Computed values

- near-interface As dangling-bond trap with Al, Ga and In back bonds (one of each) for Al<sub>2</sub>O<sub>3</sub> on As-terminated In<sub>0.5</sub>Ga<sub>0.5</sub>As(001), 1.0 Å into the In0.5Ga0.5As from interface 2, the lower As-terminated (001) face of In0.5Ga0.5As against Al2O3, total charge 0, reaction: As-H + H2O → As-OH + H2: r2SCAN (remark: one path at one site in one model; an end point may not be fully relaxed; more than one step, with one saddle converged; not checked against measurements) transition state (TS) energy with the non-interacting neutral passivated defect and H<sub>2</sub>O gas molecule as the reference 0.94 eV